1. wurtzite CdSe, Se-site vacancy (VSe): r2SCAN+rVV10 with HSE06 band edges (remark: further charges may be stable) transition level (2+/0) above E<sub>v</sub> 0.86 eV, transition level (2+/0) below E<sub>c</sub> 0.73 eV
2. Sr3Al3Ge2SbO14 in P321, Mg on Al's site: HSE06 acceptor level (0/-) above E<sub>v</sub> 1.12 eV, acceptor level (0/-) below E<sub>c</sub> 4.35 eV
3. Bi3Se4 in R-3m, Bi and Se on each other's sites, charge: 0: r2SCAN+rVV10 E<sub>f</sub> (close antisite pair) 0.05 eV
4. tetragonal AlMg<sub>2</sub>CuSe<sub>4</sub> in I-42m, no. 121, substitutional Si impurity at the Al site (SiAl), in the growth environment that most promotes this defect: r2SCAN with HSE06 band edges (remark: further charges may be stable) defect formation energy at the valence band maximum (q = +1) -0.50 eV, defect formation energy at the valence band maximum (q = 0) 1.71 eV, defect formation energy at the valence band maximum (q = -1) 3.90 eV
5. NbS3-I in P-1, As on S's site, site 2i at 0.04 0.13 0.84: r2SCAN+rVV10 with HSE06 band edges N<sub>unpaired</sub> (q = +1) 0.00, N<sub>unpaired</sub> (q = 0) 1, N<sub>unpaired</sub> (q = -1) 0.00
6. rhombohedral CuGeAsS in R3m, no. 160, Cu-on-Ge antisite (CuGe): r2SCAN with HSE06 band edges (remark: further charges may be stable) N<sub>unpaired</sub> (q = -1) 0.00, N<sub>unpaired</sub> (q = -2) 1
7. Ca4IrGa in C2/c, (11-1) surface, ending in Ca over Ca and Ir: r2SCAN γ<sub>surf</sub> 0.72 J/m^2
8. 3C-SiC, N–O complex (NC–OC): HSE06 E<sub>b</sub> for Fermi energy at the valence band edge (positive if bound) -0.88 eV, E<sub>b</sub> for Fermi energy at mid-gap (positive if bound) -0.88 eV, E<sub>b</sub> for Fermi energy at the conduction band edge (positive if bound) -0.17 eV, E<sub>b</sub> for neutral defects (positive if bound) -0.17 eV
9. La3Cu3Sb4 in I-43d, interstitial Sb, in the growth that favours it most: r2SCAN with HSE06 band edges defect formation energy at the valence band maximum (q = +3) 3.70 eV, defect formation energy at the valence band maximum (q = +1) 3.66 eV, defect formation energy at the valence band maximum (q = 0) 4.18 eV
10. Ca2NiRuO6 in C2/m, (001) surface, ending in Ni over O, from the bulk band edges: r2SCAN EA 4.01 eV
11. orthorhombic PdLi<sub>2</sub>O<sub>2</sub> in Immm, no. 71, Pd-site vacancy (VPd), in the growth environment that most promotes this defect: r2SCAN with HSE06 band edges (remark: further charges may be stable) midgap formation energy 1.49 eV
12. monoclinic HfCu<sub>2</sub>Te<sub>2</sub>S in C2/m, no. 12, substitutional Mg impurity at the Cu site (MgCu), Wyckoff site 4i, x = 0.05, y = 0, z = 0.14: HSE06 donor level (+/0) above E<sub>v</sub> 0.38 eV, donor level (+/0) below E<sub>c</sub> 0.03 eV
13. Ge<sub>0.938</sub>V<sub>0.062</sub>S in Pnma, no. 62, random substitutional alloy: r2SCAN+rVV10 average Ge–S bond length 2.43 angstrom, average V–S bond length 2.46 angstrom
14. monoclinic La<sub>2</sub>PbI<sub>8</sub> in C2/m, no. 12: r2SCAN+rVV10 exfoliation energy (E<sub>exf</sub>) 11.4 meV/Å², E<sub>exf</sub> per atom 66 meV atom⁻¹, ionisation energy of the monolayer 6.15 eV
15. orthorhombic SnAg<sub>2</sub>Te<sub>3</sub> (100) surface in Cmc2<sub>1</sub>, no. 36, AgTe termination above SnTe: r2SCAN+rVV10 γ<sub>surf</sub> 0.27 J/m^2
16. orthorhombic TiKCs<sub>2</sub>F<sub>6</sub> (001) surface in Immm, no. 71, F termination above 2 Cs, from the bulk band edges: r2SCAN+U EA 0.67 eV